Calculated properties

According to DD-RSH-CAM, Fe_Y in rhombohedral YOF (space group R3̄m, no. 166) has a distance from the Fe atom to its nearest neighbour, O (charge 0) of 1.92 Å, a displacement of the Fe atom from the lattice site (charge 0) of 0.53 Å, a distance from the Fe atom to its nearest neighbour, O (charge -1) of 2.03 Å, a displacement of the Fe atom from the lattice site (charge -1) of 0.37 Å, a distance from the Fe atom to its nearest neighbour, O (charge -2) of 1.94 Å and a displacement of the Fe atom from the lattice site (charge -2) of 0.87 Å.

At the HSE06 level, Fe_Bi in Aurivillius-phase SrBi₂Ta₂O₉ (space group Cmc2₁, no. 36) (remark: this charge state isn't settled) shows a distance from the Fe atom to its nearest neighbour, O (charge +5) of 1.72 Å, a displacement of the Fe atom from the lattice site (charge +5) of 0.84 Å, a distance from the Fe atom to its nearest neighbour, O (charge +4) of 1.78 Å, a displacement of the Fe atom from the lattice site (charge +4) of 0.71 Å, a distance from the Fe atom to its nearest neighbour, O (charge 0) of 1.86 Å and a displacement of the Fe atom from the lattice site (charge 0) of 0.50 Å.

At the HSE06 level, Fe_Si in zircon (ZrSiO₄) shows a distance from the Fe atom to its nearest neighbour, O (charge +2) of 1.62 Å, a displacement of the Fe atom from the lattice site (charge +2) of 0.00 Å, a distance from the Fe atom to its nearest neighbour, O (charge +1) of 1.68 Å, a displacement of the Fe atom from the lattice site (charge +1) of 0.00 Å, a distance from the Fe atom to its nearest neighbour, O (charge 0) of 1.74 Å and a displacement of the Fe atom from the lattice site (charge 0) of 0.00 Å.